compound & case & theory & remark & energy of the segregated solute minus that of the solute on a substitutional site in bulk Mo [eV] \\
\hline
Cl-doped Σ9 (114)[1-10] symmetric tilt grain boundary in bcc Mo & one Mo atom replaced by solute per 0.84 nm² of GB, 1.3 Å from the boundary plane & DFT-r2SCAN & this method missed its lab check & -1.67 \\